First-principles data

According to r²SCAN with HSE06 band edges, boron on the fluorine site (B_F) in alpha-calcium difluoride (remark: the host's gap may be too narrow) has a transition level above valence band (-1/-2) of 8.90 eV and a transition level below conduction band (-1/-2) of 0.54 eV.
At the r²SCAN+rVV10 level, the reaction Hf(OtBu)4 → Hf(OtBu)3* + OtBu* (Hf(OtBu)4 = tetrakis(tert-butoxo)hafnium) at a full inhibitor layer of bis(dimethylamino)dimethylsilane (bound by SiMe2(NMe2)2 → SiC4H12N* + C2H6N*; 1.3 per nm²) on bare W(110) surface (supercell area of 1.48 nm²) (remark: not checked against measurements; from a constrained structure, not a true saddle; the inhibitors move aside, over an unknown barrier) shows a transition-state energy (relative to the separated reactants) of 2.34 eV, an activation barrier (from the adsorbed state) of 3.26 eV and a shift of the transition-state energy by the inhibitor (inhibited less uninhibited surface, each at its best site) of 5.25 eV.
According to r²SCAN-D4//rev-vdW-DF2, Mo2Cl10 in the solid state (molecular crystal, SG Pnma, 4 f.u./primitive cell) (remark: the same calculation in rev-vdW-DF2 missed its lab check on differences between like compounds; melting and decomposition are ignored; the crystal's vibrations may need more k-points; the crystal's electronic state is unsure) has a log10 of the vapor pressure in Pa (25 °C) of 1.4, a log10 of the vapor pressure in Pa (50 °C) of 2.4, a log10 of the vapor pressure in Pa (100 °C) of 4.1, a log10 of the vapor pressure in Pa (150 °C) of 5.4 and a sublimation temperature at a vapor pressure of 1 Torr of 315 K.
At the HSE06 (relaxed in HSE06) level, interstitial molecular O2 in amorphous indium zinc oxide (In:Zn = 1:1) (at a void-edge site hosting molecular O2 (S = 1) at q = 0, neither O coordinated to a metal) (remark: a learned potential made the glass; not checked against measurements, and a related check on crystals missed; one site in one model) shows an effective correlation energy U of 0.50 eV.
According to RPBE//rev-vdW-DF2, the reaction MoH2(cyclo[CCHCHCHCH])(Cp)* → MoH2(Cp)* + cyclo[CCHCHCHCH]* on Si-terminated tetragonal MoSi2(112) (remark: this method puts whole depositions too far uphill) has a reaction energy (each species adsorbed separately) of -0.43 eV.
According to B3LYP-D4/C-PCM, the aqueous Si(OH)3-OSi(OH)3 + F⁻ reaction (Si–O cleavage, SiO2 cluster model) (3 extra explicit H2O, [etchant] = 1 M, associative pathway) (remark: this method missed its lab check) has a Gibbs energy rise at 25 °C (between the two points that set ωB97M-V's barrier) of 74.1 kJ/mol.
According to rev-vdW-DF2, HCHO adsorbed on Si-terminated Mo3Si(110) has a zero-point energy change on adsorption of 0.08 eV, a net Bader charge on the adsorbate of -1.02 e, a work function change on adsorption (one adsorbate per 1.35 nm²) of 0.02 eV and a highest harmonic wavenumber of the adsorbate of 2932 cm-1.
According to rev-vdW-DF2, O atom transfer from adsorbed CH3C(O)CHC(C)O to the Si-terminated CoSi2(111) surface, leaving CH3C(O)CHCC* (remark: this method missed its lab check; the surface itself rearranges) has an activation barrier from the adsorbed reactant of 0.80 eV.
At the DFT-r2SCAN level, manganese on the aluminum site (Mn_Al) in aluminium nitride shows a distance from the Mn atom to its nearest neighbour, N (charge +2) of 1.81 Å, a displacement of the Mn atom from the lattice site (charge +2) of 0.01 Å, a distance from the Mn atom to its nearest neighbour, N (charge +1) of 1.88 Å, a displacement of the Mn atom from the lattice site (charge +1) of 0.05 Å, a distance from the Mn atom to its nearest neighbour, N (charge 0) of 1.92 Å and a displacement of the Mn atom from the lattice site (charge 0) of 0.01 Å.
According to DFT-r2SCAN, MoP (P-6m2) (WC-type structure, in tension along [2-1-10], other stresses relaxed) has a transverse strain (along [0001], at 1% tensile strain) of -0.2 %, a transverse strain (along [0001], at 2.5% tensile strain) of -0.6 %, a transverse strain (along [0001], at 5% tensile strain) of -1.1 %, a transverse strain (along [0001], at 7.5% tensile strain) of -1.7 %, a transverse strain (along [0001], at 10% tensile strain) of -2.2 % and a transverse strain (along [0001], at 12.5% tensile strain) of -2.8 %.
At the HISS level, a Si dangling bond (backed by three Si, a model of the Pb1 centre) with added H near the interface of SiO2/Si(001) (at a depth of 0.7 Å in the Si from interface 2) (remark: one site in one model; a lower structure may be missing; the same calculation in HSE06 missed its lab check) shows a binding energy (positive if bound) relative to a free H atom (charge 0 before and after) of 3.54 eV, a binding energy (positive if bound) relative to a free H atom (Fermi level at the VBM of Si) of 3.54 eV, a binding energy (positive if bound) relative to a free H atom (Fermi level at mid-gap of Si) of 3.54 eV and a binding energy (positive if bound) relative to a free H atom (Fermi level at the CBM of Si) of 3.42 eV.
At the transition-state theory on r²SCAN+rVV10 level, the reaction SiF4(g) → SiF3* + F* (dissociative adsorption; the two halves go to the two atoms of one dimer) at whichever two nearby dimer atoms give the lowest path (bare Si and bare Si) on clean Si(001)-2×1 (2.36 nm² cell) (remark: this method missed its lab check on barriers) shows a log10 of the rate of crossing the barrier in s⁻¹ (from the gas at 1 Torr, per free site, 400 °C) of 1.0, a log10 of the rate of crossing the barrier in s⁻¹ (from the gas at 1 Torr, per free site, 600 °C) of 1.3, a log10 of the rate of crossing the barrier in s⁻¹ (from the gas at 1 Torr, per free site, 800 °C) of 1.6, a log10 of the rate of crossing the barrier in s⁻¹ (from the gas at 1 Torr, per free site, 1000 °C) of 1.8, a log10 of the rate constant of crossing the barrier in s⁻¹ (from the adsorbed state, 400 °C) of 8.6 and a log10 of the rate constant of crossing the barrier in s⁻¹ (from the adsorbed state, 600 °C) of 9.3.
At the r²SCAN+rVV10 level, a polar o-phase (Pca21) Hf0.5Zr0.5O2 (111) film with 5 layers of metal ions and vacuum on both sides (adsorbate-free, polar along c, Hf and Zr ordered in alternate layers) (remark: not checked against measurements; includes the effect of the field from its faces' net charge) shows an excess energy per surface area (mean of both faces, relative to the crystal) of 1.662 J/m² and an energy relative to the bulk monoclinic (P21/c) phase of 509.6 meV per cation.
At the optB88-vdW//rev-vdW-DF2 level, H2O/Pt(111) (remark: the same calculation in rev-vdW-DF2 missed its lab check on binding energies) shows a harmonic free energy of adsorption at 10 Pa (200 °C) of 0.62 eV, a harmonic free energy of adsorption at 10 Pa (300 °C) of 0.82 eV and a harmonic free energy of adsorption at 10 Pa (400 °C) of 1.02 eV.
At the ωB97M-V//ωB97X-D3(BJ) level, the gas-phase dissociative ionization e⁻ + GeHBr → GeBr + H⁺ + 2 e⁻ (remark: not checked against measurements) shows a thermochemical threshold energy at 0 K of 16.20 eV.
At the r²SCAN-D4//ωB97X-D3(BJ) level, the gas-phase dissociation ScCl2(NEtMe) → ScCl(NEtMe) + Cl (remark: not checked against measurements) shows a bond dissociation energy at 0 K of 5.32 eV.
According to DD-PBE0, the N_O defect in a-In-Ga-Zn-O with a cation ratio of In:Ga:Zn = 3:2:1 (where the removed O had bonds to Ga (1.89 Å), Zn (1.94 Å) and In (2.18 and 2.49 Å)) (remark: a learned potential made the glass; not checked against measurements, and a related check on crystals missed; a single hole may be bound too weakly; one site in one model) has an effective correlation energy U of 0.05 eV.
At the rev-vdW-DF2 level, Rh(acac)(cod) adsorbed on Rh(111) precovered with 10.2 H per nm² (1.57 nm² cell, acac: acetylacetonate, cod: 1,5-cyclooctadiene) shows a longest Rh-C bond length within the adsorbate of 2.16 Å.
According to rev-vdW-DF2, the conversion of Mo(NH)Cl2* and H* to Mo(NH)Cl* and HCl* on the mixed Mo–N termination of β-Mo2N(001) (remark: the saddle is only one stage's, and another may be higher; DFT didn't follow the whole path) has a Mo-Cl distance in the transition state (breaking bond) of 3.17 Å, a Cl-H distance in the transition state (forming bond) of 1.32 Å, a magnitude of the transition state's imaginary frequency (rigid slab) of 63 cm-1, a net Bader charge on the adsorbate in the transition state of -0.66 e and a zero-point correction to the forward barrier of 0.06 eV.
At the PBE0-D3(BJ) level, the gas-phase reaction MnCp(vtms)(CO)2 → MnCp(CO)2 + SiMe3(vinyl) (vtms: vinyltrimethylsilane) (remark: this method missed its lab check; a ground state's spin is unsure) shows a bond dissociation enthalpy at 298 K of 118.0 kJ/mol and a reaction entropy at 298 K and 1 bar of 219 J/(mol K).
At the ωB97X-D3(BJ) level, the transition state of the gas-phase reaction Si(CH3)2(N(CH3)2)2 + SiF(OSiH3)3 → SiF(CH3)2(N(CH3)2) + Si(OSiH3)3(N(CH3)2) (singlet path; second reactant: a molecular model of a fluoride; surface modeled: silica) shows a magnitude of the imaginary frequency of 119 cm-1 and a total Hirshfeld charge on the first reactant's atoms of 0.14 e.
At the DFT-r2SCAN level, scandium on the gallium site (Sc_Ga) in indium gallium zinc oxide (#10) (net charge 0, row-wise ordering of Ga and Zn atoms) shows a Bader charge of O (mean over 4 atoms 2.0 Å from the defect's centre) of -1.32 e, a Bader charge of O (one atom 2.2 Å from the defect's centre) of -1.33 e, a Bader charge of Ga (one atom 3.1 Å from the defect's centre) of 1.93 e, a Bader charge of Zn (mean over 2 atoms 3.2 Å from the defect's centre) of 1.33 e, a Bader charge of Zn (mean over 3 atoms 3.3 Å from the defect's centre) of 1.33 e and a Bader charge of Ga (mean over 2 atoms 3.3 Å from the defect's centre) of 1.92 e.
At the optB88-vdW//rev-vdW-DF2 level, ZnCl2/Ru(0001) (remark: the same calculation in rev-vdW-DF2 missed its lab check; some starts fell apart, so it may be short-lived) shows an adsorption energy (negative if bound) of -1.96 eV and a formation energy (against Zn(s), HCl(g) and H2(g)) of -2.84 eV.
According to transition-state theory on RPBE//r²SCAN+rVV10, the etch step (*Ge)SiI3 + I2(g) → *GeI + SiI4(g) (I2 breaking the last Si-Ge back bond) on Ge(111), with one H on each top Ge atom (1.25 nm² cell) (remark: r2SCAN+rVV10 missed its lab check on barriers; a lower path may exist) has a log10 of the rate of crossing the barrier in s⁻¹ (from the gas at 1 Torr, per free site, 25 °C) of -24.5, a log10 of the rate of crossing the barrier in s⁻¹ (from the gas at 1 Torr, per free site, 250 °C) of -13.2 and a log10 of the rate of crossing the barrier in s⁻¹ (from the gas at 1 Torr, per free site, 600 °C) of -7.0.
According to r²SCAN+rVV10, Si-doped tetragonal HfO2 (P42/nmc) with 6.25% of the cation sites substituted (coherent with the (111) plane of the polar phase at +1% biaxial strain, in its own most stable orientation, one SQS supercell (Hf30Si2O64)) (remark: this method missed its lab check; the tetragonal cell is distorted, and is tetragonal only on average) has a mean static permittivity (at fixed strain) of 33.2, a static permittivity normal to the film (at fixed strain, with its fourfold axis at about 55° to the film's normal) of 44.4, a lowest principal static permittivity (at fixed strain) of 20.3, a middle principal static permittivity (at fixed strain) of 30.9 and a highest principal static permittivity (at fixed strain) of 48.4.
According to r²SCAN+rVV10, wurtzite Al0.75Sc0.25N:Si with 6.25% cation-site substitution and 2.08% of cation sites vacant for charge compensation (no applied stress, one SQS realization with cell contents Al32Sc12Si3N48) (remark: this method missed its lab check) has an electromechanical coupling kt² of 16.0 %.
According to HSE06 on r²SCAN+rVV10 geometries, antipolar orthorhombic (Pbca) ZrO2 with Y on 3.12% of the cation sites, Sc on 3.12% of the cation sites and compensating vacancies on 1.56% of the O sites (stress-free, one quasi-random Zr30YScO63 cell) (remark: not checked against measurements) has an energy relative to the polar Pca21 phase of -3.5 meV per formula unit.
At the optB88-vdW//rev-vdW-DF2 level, CH3O(a) → CH3(a) + O(a) on CoSi(100)-Co/Si (remark: the same calculation in rev-vdW-DF2 missed its lab check) shows an activation barrier from the adsorbed reactant of 1.47 eV.
According to PBE0-D3(BJ)//ωB97X-D3(BJ), the gas-phase ion-pair formation e⁻ + RuCl(NH2) → RuCl⁺ + NH2⁻ + e⁻ (remark: not checked against measurements) has a thermochemical threshold energy at 0 K of 10.67 eV.
At the scalar-relativistic PBE0 level, a single gas-phase pair of neutral Sr and Pb atoms (lowest state found, head-on (180° c.m. scattering), c.m. energies) (remark: not checked against measurements; lacks spin-orbit coupling, which matters here) shows a distance of closest approach (at 1 eV) of 2.425 Å, a distance of closest approach (at 3 eV) of 2.225 Å, a distance of closest approach (at 10 eV) of 1.903 Å, a distance of closest approach (at 30 eV) of 1.592 Å and a distance of closest approach (at 100 eV) of 1.261 Å.
At the optB88-vdW//rev-vdW-DF2 level, the surface reaction SiClN(CH3)2(a) → N(CH3)2(a) + SiCl(a) over Ni-terminated Ni2Si(100) (δ phase, axes b < a < c) (remark: the same calculation in rev-vdW-DF2 missed its lab check) shows an activation barrier from the adsorbed reactant of 1.02 eV.
According to transition-state theory on optB88-vdW//r²SCAN+rVV10, tetrakis(dimethylamido)hafnium adsorbed on a full inhibitor layer of bis(dimethylamino)dimethylsilane (bound by SiMe2(NMe2)2 + H* → SiC4H12N* + C2H7N; 2.3 per nm²) on hydroxylated monoclinic ZrO2(-111) with 4.5 bridging OH nm⁻² (supercell area of 1.33 nm²) (remark: not checked against measurements; the reference layer relaxed to a lower form; with estimated vibrations) has a log10 of the rate constant of molecular desorption in s⁻¹ (150 °C) of 11.3 and a log10 of the rate constant of molecular desorption in s⁻¹ (250 °C) of 12.8.